Computed values

- Fe5Ir (space group Cmmm): WC magnetic moment 2.2 μB per atom